Calculated properties

With a mean-field microkinetic model on r²SCAN+rVV10//rev-vdW-DF2 (worse than guessing on published processes), we obtain for HfSi thermal ALD on HfSi(210), Si-terminated (axes b < c < a), dosing Hf(N(CH3)2)4, then Si2Cl6, then H2 (doses: 10 Pa for 2 s then 100 Pa for 10 s then 100 Pa for 10 s, with 5 s purges) (remark: this model missed its lab check; growth from the precursor alone may be false; the model has no sink for the precursor's carbon, so any that stays limits growth; saturation is unsure, as dense layers rebuild the surface; no growth of HfSi, with solid C favoured; that may be false, as this functional puts deposition too far uphill; not yet steady) a net growth per cycle of hafnium at a deposition temperature of 200 °C of 0.00 atoms/nm² and a net growth per cycle of silicon at a deposition temperature of 200 °C of 0.00 atoms/nm².